First-principles data

Calculations on the neutral point defect Al_In (site 4 of 4) in rhombohedral Al2GaIn4As7 (R3m) (supercell size: 42 atoms) with hybrid DFT (HSE06) yield a theoretical widest band gap in the vicinity of the Fermi level of 0.803 eV and a theoretical energy gap between occupied and unoccupied states of 0.803 eV.
Calculations on BaY2O4 (Cmcm) with r2SCAN+D3(BJ)-ATM yield a theoretical widest band gap in the vicinity of the Fermi level of 3.420 eV and a theoretical energy gap between occupied and unoccupied states of 3.420 eV.
Calculations on the point defect Cd_Na in tetragonal NaRbS (P4/nmm) (1 out of 8) with hybrid DFT (HSE06) yield a theoretical widest band gap in the vicinity of the Fermi level of 2.610 eV and a theoretical energy gap between occupied and unoccupied states of 0.000 eV.
With hybrid DFT (HSE06), we obtain for the point defect Se_As in tetragonal BeGeAs2 (I-42d) (1 out of 20) a theoretical widest band gap in the vicinity of the Fermi level of 1.244 eV and a theoretical energy gap between occupied and unoccupied states of 0.000 eV.
Calculations on the neutral point defect S_Te (site 1 of 6) in triclinic Zn2Cd5STe6 (P1) (supercell size: 28 atoms) with evGW@r2SCAN yield a theoretical widest band gap in the vicinity of the Fermi level of 1.573 eV and a theoretical energy gap between occupied and unoccupied states of 1.573 eV.
With DFT-PBEsol, we obtain for the point defect F_O (site 2 of 4) in monoclinic LaPO4 (1 out of 16) a theoretical widest band gap in the vicinity of the Fermi level of 5.151 eV and a theoretical energy gap between occupied and unoccupied states of 0.042 eV. When undoped LaPO4 (P21/c) is measured, the band gap is 8.7 eV.
With PBEsol+D3, we obtain for Cd4HgZnS6 (P3m1) a theoretical widest band gap in the vicinity of the Fermi level of 0.780 eV and a theoretical energy gap between occupied and unoccupied states of 0.780 eV.
Calculations on a rubidium atom occupying a potassium lattice site (site 2 of 2) in K₂PbHgCl₆ (R3, No. 146) (1 in 6) with DD-RSH-CAM yield a theoretical widest band gap in the vicinity of the Fermi level of 4.053 eV and a theoretical energy gap between occupied and unoccupied states of 4.053 eV.